{"compound": "AlBP2", "space_group": "#156", "system": "(11-20) face, 3.5 Å film", "method": "HSE06@PBE", "electron affinity χ [eV]": 4.10}
{"compound": "TaNbTe8", "space_group": "#89", "method": "PBE", "bulk modulus B0 [GPa]": 33}
{"compound": "ditungsten boride", "space_group": "#140", "system": "neutral O interstitial defect (O_i), under -2% of biaxial strain in the (001) plane, 24-atom cell, W-rich", "method": "PBEsol", "remark": "doubtful: it includes the strain energy of another functional's geometry", "E_f [eV]": 0.91}
{"compound": "brookite titanium dioxide", "system": "Zr incorporated on the Ti sublattice (ZrTi), 1 in 16", "method": "MACE-MPA-0 (machine-learned potential)", "substitutional energy [eV]": -0.66}
{"compound": "Pt2SSe3", "space_group": "Cm", "method": "revPBE", "mean density of states in a window of roughly ±0.2 eV centred on EF [states/eV per atom]": 0.179}
{"compound": "BeZnO2", "space_group": "#122", "system": "(110) face, 9.1 Å film", "method": "PBEsol", "electron affinity χ [eV]": 3.82}
{"compound": "Cd2PI", "space_group": "#156", "system": "neutral P monovacancy (VP), 36-atom cell", "method": "PBE", "average outward movement of the atoms coordinating the defect site [Å]": -0.402, "max. displacement of host atoms [Å]": 2.757}
{"compound": "ScSn3", "space_group": "#194", "system": "neutral Sc monovacancy (VSc), 24-atom cell", "method": "PBEsol", "average outward movement of the atoms coordinating the defect site [Å]": -0.041, "max. displacement of host atoms [Å]": 0.071}
{"compound": "ScAlN2", "space_group": "#123", "method": "HSEsol", "theoretical E_gap [eV]": 1.73}
{"compound": "SnGeSi8C10", "space_group": "Pm", "method": "GFN1-xTB (tight binding)", "bulk modulus B0 [GPa]": 197}
{"compound": "W2S3Se", "space_group": "#8", "method": "r2SCAN", "theoretical Eg^dir [eV]": 1.681}
{"compound": "Al4PAs2Sb", "space_group": "#8", "method": "PBEsol", "enthalpy of formation [eV atom⁻¹]": -0.36}
{"compound": "TiPBr", "space_group": "#156", "method": "rVV10", "enthalpy of formation [eV atom⁻¹]": -0.94}
{"compound": "Pt4Se3S3Te2", "system": "sheet", "method": "LDA", "remark": "doubtful: it includes the strain energy of another functional's geometry", "mixing enthalpy ΔH_mix with respect to Pt2Se3Te and Pt2S3Te in the same 2D structure [meV atom⁻¹]": 2.357}
{"compound": "Sn3Ge5S3Se5", "space_group": "#6", "system": "2D sheet, 1 layer", "method": "r2SCAN", "remark": "doubtful", "electron affinity χ [eV]": 3.82}
{"compound": "tin dioxide", "space_group": "#152", "system": "(0001) face, 10.4 Å film", "method": "LDA", "ionization potential (IP) [eV]": 7.61, "observed": "SnO2 (P42/mnm): ionisation energy 8.6 eV"}